1. GeSb2Se4 in R3m: DFT (r2SCAN) directionally averaged hole effective mass (harmonic mean) 0.152 m_0
2. ScBiSb2Te6 in Cm, #8, two-dimensional (2D) nanosheet, 1L: rVV10 directionally averaged hole effective mass (harmonic mean) 0.831 m_0
3. Cu3BrI2 in Imm2, #44: DFT (PBE) directionally averaged hole effective mass (harmonic mean) 0.456 m_0, arithmetic mean of the Voigt and Reuss shear moduli 14.10 GPa, E_VRH 37.82 GPa, VRH Poisson's ratio 0.341, polycrystalline P-wave velocity 3.271 km s⁻¹
4. WSO6 in R-3, #148: DFT (r2SCAN) directionally averaged hole effective mass (harmonic mean) 2.809 m_0
5. In2Al2AsP2Sb in Pm, #6: DFT (PBEsol) directionally averaged hole effective mass (harmonic mean) 0.139 m_0, arithmetic mean of the Voigt and Reuss shear moduli 31.63 GPa, E_VRH 81.37 GPa, highest Γ-point phonon frequency of the simulation cell 401.1 cm-1, ΔE_mix vs. Amm2 In2Al2P3Sb and Amm2 In2Al2As3Sb 4.803 meV/atom, VRH Poisson's ratio 0.286
6. Al4AsP2Sb in Amm2: DFT (PBEsol) directionally averaged hole effective mass (harmonic mean) 0.260 m_0, ΔE_mix vs. Amm2 Al4As3Sb and Amm2 Al4P3Sb 0.323 meV/atom
7. GaAuS3 in Cc, #9: DFT (PBE) (remark: doubtful) directionally averaged hole effective mass (harmonic mean) 1.162 m_0
8. Sn2SeS3 in P1, #1: DFT (LDA) directionally averaged hole effective mass (harmonic mean) 0.411 m_0, ΔE_mix vs. I-42d SnS2 and I-42d SnSe2 2.466 meV/atom
9. LaYNb2O8 in C2, #5: DFT (PBEsol) directionally averaged hole effective mass (harmonic mean) 1.797 m_0
10. Al2InGa3P6 in Cm, #8: DFT (r2SCAN) directionally averaged hole effective mass (harmonic mean) 0.299 m_0, ΔE_mix vs. Cm InGaP2 and Cm AlGaP2 -0.760 meV/atom
11. ScAlNb2O8 in C222, #21: DFT (r2SCAN) (remark: doubtful) directionally averaged hole effective mass (harmonic mean) 3.398 m_0
12. In4GaP2As3 in Imm2: LAK directionally averaged hole effective mass (harmonic mean) 0.172 m_0
13. TiSn3O8 in P3m1, #156: DFT (PBEsol) (remark: doubtful) directionally averaged hole effective mass (harmonic mean) 4.129 m_0
14. InGa4AsP4 in I-4: DFT (PBE) directionally averaged hole effective mass (harmonic mean) 0.180 m_0
15. In2AlGa5As8 in Cm: DFT (r2SCAN) directionally averaged hole effective mass (harmonic mean) 0.112 m_0, ΔE_mix vs. Amm2 InGa3As4 and Amm2 InAl3As4 0.852 meV/atom
16. PbSiCS in R3m: PBE+D3(BJ) (remark: doubtful) directionally averaged hole effective mass (harmonic mean) 0.798 m_0